Q: What does r²SCAN molecular dynamics give for a recoiling N atom in BN (hexagonal BN structure, bonded to 3 B, 192-atom cell at 0 K, at r2SCAN+rVV10's lattice, kicked about 3° off [0001], 88° from pointing at a bonded neighbour, on a line that passes 0.2 Å from the B atom 3.2 Å ahead, one trajectory after a recoil of 32.6 eV)?
A: The elapsed time t at peak PE is 13.1 fs, the recoil atom displacement at peak potential energy is 2.27 Å, the minimum B–B pair separation r_min attained in the simulation box is 1.97 Å, the d_min(B–N) reached in the cell is 1.01 Å and the minimum N–N pair separation r_min attained in the simulation box is 1.52 Å.

Q: What does LDA on r²SCAN+rVV10 geometries give for a P4mm PbTiO3(001) slab between two SrO-terminated SrRuO3(001) electrodes held at the same potential (17 cation planes thick, ending in TiO2, cubic perovskite SrRuO3 strained to fit the film, abrupt single-domain model, with Nb in place of all the outermost cations at its top interface, polarized away from the top interface, reached by spontaneous reversal from the opposite polarity) (remark: the same calculation in HSE06 missed its lab check; sensitive to the k-mesh; carriers spilled into the film in r2SCAN+rVV10, so barriers and fields reflect a pinned band edge, not the interface; electrons in the film probably pin an interface's barrier)?
A: The EC − EF at the interface that the polarisation points away from is 0.23 eV, the n-type Schottky barrier with polarisation pointing towards the interface is -0.32 eV, the p-type SBH (polarization away from the interface) is 1.37 eV and the hole injection barrier at the electrode to which the polarization points is 1.92 eV.

Q: What does RPBE on rescaled r²SCAN geometries give for a free-standing (112) nanofilm (thickness 1.09 nm) of NbP (I41md) (asymmetric slab of 10 atomic layers, ordered F adlayer (3.4 atoms/nm²) on the Nb-terminated top surface) (remark: functionals differ widely on its moments)?
A: The max. site magnetic moment is 0.19 Bohr magnetons, the minimum atomic magnetic moment m_min (negative when opposite to the largest moment) is -0.01 Bohr magnetons and the sum of local magnetic moments per 21-atom cell is 0.26 Bohr magnetons.

Task: estimate the HISS result for Be on the Si site paired with Mg on the Si site in 4H-SiC (kk configuration on Si sites, total magnetic moment 0 μ_B for q = -2 and 1 μ_B for q = -3, metastable configuration for q = -3) (remark: the spin is unsure; a lower electronic state was found; the pair isn't bound at some charges; such values missed their lab check).
Answer: 0 K emission peak width (FWHM) for capture of a CBM electron by the -2 charge state 0.63 eV and emission bandwidth at 0 K for hole capture by a center of charge -3 0.35 eV